Calculated properties

We ran HSE06+D3(BJ) on InGaS2 (C2/m) (remark: doubtful: it includes the strain energy of another functional's geometry) and found that its E_mix (ref. GaS and InS, both R3̄m) is 14.80 meV/atom.